Simulation summary

At the r²SCAN level, perovskite CaNbO3 shows a root mean square displacement (RMSD) of Ca along the crystallographic a axis at 298 K of 0.086 angstrom, an rms displacement of Ca along the b axis at 298 K of 0.093 angstrom, a square root of the c-axis mean-square displacement (MSD) of Ca at 298 K of 0.091 angstrom, a root mean square displacement (RMSD) of Nb along the crystallographic a axis at 298 K of 0.055 angstrom, an rms displacement of Nb along the b axis at 298 K of 0.052 angstrom and a square root of the c-axis mean-square displacement (MSD) of Nb at 298 K of 0.055 angstrom. According to r²SCAN, BaPtRuO6 (space group P312) has a magnetic moment of 0.22 Bohr magnetons per atom. According to r²SCAN, NaBa2ReO6 (space group Fm-3m) (remark: has imaginary modes; without LO-TO splitting) has a maximum zone-center phonon frequency (no LO-TO splitting) of 837 1/cm. According to r²SCAN, La4Ga2O9 (space group P21/c) (at 300 K) has a median mean free path Λ of thermal energy carriers of 28 nm, a median v_g of heat-carrying phonons of 2.6 km/s and a τ_median of heat-conducting phonons of 10 ps. At the r²SCAN level, SrMgP2O7 (space group P21/c) shows a dimensionless Fröhlich coupling strength for electrons of 2.85, an e⁻ polaron binding energy of 169 meV, an electron polaron effective mass of 0.88 mₑ and a mean LO phonon frequency ω_LO of 57 meV. At the r²SCAN level, BaSc2S4 (space group Cmcm) (at 300 K) shows a 50% thermal conductivity accumulation frequency at 100 nm grain size of 88 1/cm and a 90% thermal conductivity accumulation frequency at 100 nm grain size of 214 1/cm. At the r²SCAN level, Ca3Cu3(AsO4)4 (space group P21/c) (remark: without LO-TO splitting) shows a maximum zone-center phonon frequency (no LO-TO splitting) of 914 1/cm. At the HSE06 + SOC level, MgPtAu2O4 (space group P2/m) shows a n_i(600 K) of 4e+16 cm^-3 and a n_i(900 K) of 9.5e+17 cm^-3. At the r²SCAN level, chiolite (Na5Al3F14) (remark: has imaginary modes) shows a phonon ω_min (imaginary modes negative) of -31 1/cm, a phonon cutoff frequency of 731 1/cm and a zone-center wavenumber ν_LO of the highest longitudinal mode of 731 1/cm. At the r2SCAN+rVV10 level, Ag2HgGeTe3S (space group Cm) shows a one-dimensional rms displacement of Ag atoms at 0 K of 0.057 angstrom, a one-dimensional rms displacement of Hg atoms at 0 K of 0.050 angstrom, a one-dimensional rms displacement of Ge atoms at 0 K of 0.045 angstrom, a one-dimensional rms displacement of Te atoms at 0 K of 0.044 angstrom and a one-dimensional rms displacement of S atoms at 0 K of 0.056 angstrom. According to r2SCAN + SOC, C6H3CsN2O6 (space group P-1) (remark: The holes are so heavy that they may hop rather than move in bands, which the calculation assumes) has a S_undoped(900 K) of -262 uV/K. At the r²SCAN level, EuPS3 (space group P21/c) (calculated at 300 K) shows a lattice thermal conductivity along the a axis within a single 100 nm grain of 0.89 W/(m K), a lattice thermal conductivity along the b axis within a single 100 nm grain of 1.0 W/(m K) and a c-axis κ_ph within one 100 nm crystallite of 1.1 W/(m K). According to HSE06 + SOC, Sr3In5 (space group Cmcm) has an electrical conductivity per relaxation time σ/τ of the undoped material at 300 K of 140 ×10¹⁸ per Ω m s, an electrical conductivity per relaxation time σ/τ of the undoped material at 600 K of 140 ×10¹⁸ per Ω m s and an electrical conductivity per relaxation time σ/τ of the undoped material at 900 K of 130 ×10¹⁸ per Ω m s. According to r²SCAN, BiZn2SbO6 (space group R3) (calculated at 300 K) has a cubic-to-harmonic force ratio in percent at classical thermal displacements of 16, a percentage of the inverse lifetime of heat-carrying phonons due to four-phonon collisions of 16 and a 100 × κ_C/(κ_P + κ_C) of 24. At the HSE06 level, C8H2Mn2O6 (space group R-3) shows a high-frequency dielectric constant of 1.94, an index of refraction of 1.39, a birefringence of 0.084, a below-bandgap Fresnel reflectance of 0.027 and an α_e of 26.4 Å³ per formula unit. According to r2SCAN+U, Mg2CoTa2O8 (space group C2/c) (calculated at 300 K) has a lattice thermal conductivity along the a axis within a single 100 nm grain of 2.7 W/(m K), a lattice thermal conductivity along the b axis within a single 100 nm grain of 3.4 W/(m K) and a c-axis κ_ph within one 100 nm crystallite of 4.2 W/(m K). According to r2SCAN + SOC, conduction electrons in USb2O6 (space group C2/m) (remark: The undoped crystal's own electrons and holes change the coefficient by 10 μV/K or more up to 10¹⁹ per cm³ at 900 K, and the second set's often at heavier doping and lower temperature too. Those values, of which some even have their sign reversed, hang on the gap, and on giving electrons and holes the same relaxation time. r2SCAN usually makes a gap too narrow. HSE06 gives these bands a gap of 2.43 eV; The electrons are so heavy that they may hop rather than move in bands, which the calculation assumes) has a thermoelectric power at 900 K and a carrier density of 1e+18 cm⁻³ of 656 uV/K, a thermoelectric power at 900 K and a carrier density of 1e+19 cm⁻³ of -452 uV/K, a thermoelectric power at 900 K and a carrier density of 1e+20 cm⁻³ of -452 uV/K and a thermoelectric power at 900 K and a carrier density of 1e+21 cm⁻³ of -254 uV/K. According to r2SCAN+U, Rb2NiF6 (space group Fm-3m) (at 300 K) has a lattice contribution to the thermal conductivity of 1.4 W/(m K), a lattice thermal conductivity without isotope scattering of 1.4 W/(m K), a lattice contribution to the thermal conductivity with 100 nm grains of 1.3 W/(m K), a thermal diffusivity α (lattice only) of 0.67 mm²/s, a constant-volume volumetric heat capacity ρc_v of 2.10 MJ/(m³ K) and a heat-capacity-weighted phonon–phonon linewidth in per cent of frequency of 5.7. According to r2SCAN + SOC, valence-band holes in Y2Hf2O5Se2 (space group I4/mmm) has a maximum PF/τ at 300 K of 4.2 ×10¹⁰ W/(m K² s), a maximum PF/τ at 600 K of 7.6 ×10¹⁰ W/(m K² s) and a maximum PF/τ at 900 K of 12 ×10¹⁰ W/(m K² s). According to r2SCAN+rVV10, SrAu2S2 (space group I41/amd) (calculated at 300 K) has a 50% thermal conductivity accumulation frequency at 100 nm grain size of 39 1/cm and a 90% thermal conductivity accumulation frequency at 100 nm grain size of 88 1/cm. According to HSE06 + SOC, conduction electrons in SrAg4Sb2 (space group R-3m) has a maximum PF/τ at 300 K of 4.0 ×10¹⁰ W/(m K² s), a maximum PF/τ at 600 K of 13 ×10¹⁰ W/(m K² s) and a maximum PF/τ at 900 K of 22 ×10¹⁰ W/(m K² s). According to HSE06 + SOC, electrons in BiCuSCl2 (space group Cmcm) has a thermoelectric power at 600 K and a carrier density of 1e+18 cm⁻³ of -610 uV/K, a thermoelectric power at 600 K and a carrier density of 1e+19 cm⁻³ of -412 uV/K, a thermoelectric power at 600 K and a carrier density of 1e+20 cm⁻³ of -221 uV/K and a thermoelectric power at 600 K and a carrier density of 1e+21 cm⁻³ of -64 uV/K. According to r²SCAN, cubic BN (calculated at 600 K) has a cubic-to-harmonic force ratio in percent at classical thermal displacements of 10, a percentage of the inverse lifetime of heat-carrying phonons due to four-phonon collisions of 6 and a 100 × κ_C/(κ_P + κ_C) of 0.00. According to r2SCAN + SOC, MgGaN (space group P4/nmm) (remark: The undoped crystal's own electrons and holes change the coefficient by 10 μV/K or more up to 10²¹ per cm³ at 300 K, up to 10²¹ at 600 K and up to 10²¹ at 900 K, and the second set's often at heavier doping and lower temperature too. Those values, of which some even have their sign reversed, hang on the overlap, and on giving electrons and holes the same relaxation time. r2SCAN can close a real gap) has an intrinsic σ/τ along the a axis at 300 K of 1100 ×10¹⁸ per Ω m s, an intrinsic σ/τ along the a axis at 600 K of 1100 ×10¹⁸ per Ω m s, an intrinsic σ/τ along the a axis at 900 K of 1100 ×10¹⁸ per Ω m s, an intrinsic c-axis conductivity per unit relaxation time (σ_c/τ) at T = 300 K of 12 ×10¹⁸ per Ω m s, an intrinsic c-axis conductivity per unit relaxation time (σ_c/τ) at T = 600 K of 12 ×10¹⁸ per Ω m s and an intrinsic c-axis conductivity per unit relaxation time (σ_c/τ) at T = 900 K of 12 ×10¹⁸ per Ω m s.